Simulation summary

| Crystal | Symmetry | Case | Method | Remark | Result |
|---|---|---|---|---|---|
| double perovskite Ca2CoTeO6 | - | neutral missing O atom (v_O) (site 3 of 3), 40-site supercell | PBEsol+DMFT | - | max. long-lived d moment (PM state) 2.908 μB; maximum instantaneous local moment of a d shell 2.933 μB |
| FeCoPd2 | No. 139 | - | PBEsol+DMFT | - | max. long-lived d moment (PM state) 2.792 μB; maximum instantaneous local moment of a d shell 2.936 μB |
| MnRh5In4 | P4/mmm | (101) surface, 6.2 Å film | PBEsol+DMFT | - | max. long-lived d moment (PM state) 4.031 μB; maximum instantaneous local moment of a d shell 4.124 μB |
| Zr4NiS8 | No. 12 | neutral C in an interstitial position (C_i), 26-site supercell | PBEsol+DMFT | - | max. long-lived d moment (PM state) 0.711 μB; maximum instantaneous local moment of a d shell 1.075 μB |
| FeRh3Al2 | P4/mmm | (101) surface, 5.6 Å film | PBEsol+DMFT | - | max. long-lived d moment (PM state) 2.979 μB; maximum instantaneous local moment of a d shell 3.102 μB |
| CaTi2O4 | Cmcm | - | PBEsol+DMFT | - | max. long-lived d moment (PM state) 0.222 μB; maximum instantaneous local moment of a d shell 1.335 μB |
| CrNi5(10-10) | No. 189 | 7.4 Å thin film | PBEsol+DMFT | - | max. long-lived d moment (PM state) 2.672 μB; maximum instantaneous local moment of a d shell 3.196 μB |
| Mg2MnPd3 | No. 164 | - | PBEsol+DMFT | not the ground state | max. long-lived d moment (PM state) 3.830 μB; maximum instantaneous local moment of a d shell 3.905 μB |
| TaCo3 | P63/mmc | (0001) surface, 6.2 Å film | PBEsol+DMFT | - | max. long-lived d moment (PM state) 0.507 μB; maximum instantaneous local moment of a d shell 1.506 μB; m*/m_band 1.765 |
| Sr2Pt4Ga3As | No. 21 | Ni incorporated on the Pt sublattice (Ni_Pt) (site 1 of 3), 1 out of 12 | PBEsol+DMFT | - | max. long-lived d moment (PM state) 0.122 μB; maximum instantaneous local moment of a d shell 0.968 μB |
| VSnGe | No. 153 | - | PBEsol+DMFT | - | max. long-lived d moment (PM state) 0.552 μB; maximum instantaneous local moment of a d shell 2.060 μB; m*/m_band 1.512 |
| ZnTe | F-43m | V substituting for Zn, 6.25% V | PBEsol+DMFT | - | max. long-lived d moment (PM state) 2.953 μB; maximum instantaneous local moment of a d shell 3.077 μB |
| ScRhNi4 | No. 216 | Co incorporated on the Ni sublattice (Co_Ni), 1 out of 16 | PBEsol+DMFT | - | max. long-lived d moment (PM state) 0.903 μB; maximum instantaneous local moment of a d shell 1.623 μB |
| Cr3Mn3Te8 | R-3m | - | PBEsol+DMFT | - | max. long-lived d moment (PM state) 4.130 μB; maximum instantaneous local moment of a d shell 4.198 μB |
| Ti3TaIn2(10-10) | No. 164 | 12.1 Å thin film | PBEsol+DMFT | - | max. long-lived d moment (PM state) 0.346 μB; maximum instantaneous local moment of a d shell 1.701 μB; m*/m_band 1.207 |
| CuZnOS | No. 156 | - | PBEsol+DMFT | - | max. long-lived d moment (PM state) 0.038 μB; maximum instantaneous local moment of a d shell 0.543 μB; m*/m_band 1.038 |